DFT results

monoclinic C4Ti2VZr (C2/m) / DFT-PBEsol / density of states within about 0.2 eV of the Fermi energy 0.284 states/eV per atom
C4H5N3O5 (P-1), at 3 GPa / DFT-r2SCAN (remark: doubtful) / electron band mass 4.17 m_e
tetragonal Al3Cu4 (I4/mmm) / DFT (LDA) / density of states within about 0.2 eV of the Fermi energy 0.188 states/eV per atom
hexagonal Mo2O8TaTi (P-6m2) / r2SCAN+rVV10 / density of states within about 0.4 eV of the Fermi energy 0.219 states/eV per atom / DOS spin polarization near EF -27.23 % / maximum site-projected spin moment 0.471 μ_B
orthorhombic CuIr3Zn4 (Cmcm) / DFT-r2SCAN / mean atomic volume 13.4 A^3/atom
monoclinic ReS2Te2W (Cm), pressurized to 2 GPa / r2SCAN+D3(BJ) / longest Te–X distance (X = first-shell neighbor) 2.762 Å / relative change in volume ΔV/V0 -4.005 %
hexagonal Al2GaSb3 (P63mc) / DFT-HSE06 / calculated VBM–CBM gap 1.10 eV
hexagonal AuGd3In3Pt2 (P-62m) / DFT-r2SCAN (remark: without LO-TO splitting) / highest optical phonon frequency at Γ 155 1/cm
Pb4SnSe2Te3 (R3m), at 2 GPa / TASK / calculated VBM–CBM gap 0.95 eV
cubic IrO6Sr3 (Fm-3m), lattice fixed to that of Ba3IrO6 / DFT-PBEsol / net magnetic moment μ 0.26 μB/atom
CBrAs (R3m), -1.5% biaxial strain in the (0001) plane / r2SCANh / calculated VBM–CBM gap 3.85 eV
trigonal HfMo2Se8 (P-3m1) / rVV10 / mean atomic volume 29.0 A^3/atom
Sc8Mn3SnN2 (Amm2) / PET-OMat-S (machine-learned potential) (remark: without LO-TO splitting) / highest optical phonon frequency at Γ 531 1/cm
trigonal S5SeV3 (P3m1) / TM (remark: doubtful: it includes the strain energy of another functional's geometry) / formation energy per atom -0.96 eV/atom
monoclinic Ge2Se3Sn (P21/m) / rev-vdW-DF2 / mean atomic volume 25.4 A^3/atom
tetragonal Bi2BrClO8Sb4 (I4/mmm), lattice fixed to that of In2Sb4O8BrCl / DFT-PBEsol / bulk modulus 115 GPa